First-principles data

With r²SCAN, we obtain for PbCsO₆I [P312, no. 149] a total (electronic + ionic) dielectric constant of 8.1.
Calculations on SnZn₂Mg₃ [P4/mmm, no. 123] with GGA-PBEsol yield a formation energy from the elements of -0.08 eV per atom.
With SOGGA11, we obtain for Sn₃PdBa [Fmm2, no. 42] a density of states within about 0.4 eV of the Fermi energy of 0.403 states/eV per atom.
Calculations on In2Ga2AlP5 [Imm2] with LDA yield a computed E_gap of 0.95 eV.
Calculations on CsRbCd2Bi2 [P4mm] with GGA-PBEsol (remark: without LO-TO splitting) yield a top zone-centre optical mode of 123 cm-1.
With r2SCAN+D3(BJ), we obtain for NbSSe [P3m1, no. 156] a cell volume per atom of 20.9 Å³ per atom.
Calculations on Ga₃BN₂P₂ [P4̄m2, no. 115] with vdW-DF-cx yield an electron band mass of 0.16 m₀.
With TPSS, we obtain for HgCdSTe [Pmm2, no. 25] a cell volume per atom of 31.3 Å³ per atom.
With GGA-PBEsol, we obtain for Cu2ScAlO4 [R-3m] (2 + 2 superlattice) a Tr(κ_L)/3 at room temperature of 10.88 W/m-K, a basal-plane (⊥ c) lattice thermal conductivity at room temperature of 10.14 W/m-K, a c-axis lattice thermal conductivity at room temperature of 12.36 W/m-K and a lattice thermal conductivity (κ_xx + κ_yy + κ_zz)/3 at room temperature with one isotope per element of 10.96 W/m-K.
With r²SCAN, we obtain for B₃PAsSb [Cm, no. 8] a formation energy from the elements of -0.03 eV per atom.
Calculations on ZnTaNb₆ [I4/mmm, no. 139] with r2SCAN+SOC yield a cell volume per atom of 17.7 Å³ per atom.
Calculations on Al₃IrLa [I4mm, no. 107] (lattice fixed to that of LaIrGa₃) with N12 yield a wavenumber of the lowest-lying optical phonon at the Brillouin zone centre (negative if imaginary) of 69.76 cm-1.